| Compound | Functional | Mo–F distance in the product (broken bond) [Å] | Mayer bond order (MBO) of the cleaved Mo–F bond in the product | Interatomic distance R(Mo-Si) of the newly created bond in the product [Å] | Mayer's bond order for the new molybdenum-silicon bond in the reaction product | Interatomic distance R(Si-F) of the newly created bond in the product [Å] | Mayer's bond order for the new silicon-fluorine bond in the reaction product |
|---|---|---|---|---|---|---|---|
| insertion channel of the gas-phase SiF2 + MoF5 reaction leading to Mo(SiF3)F4 | ωB97X-D3(BJ) | 3.46 | 0.00 | 2.51 | 0.95 | 1.57 | 1.21 |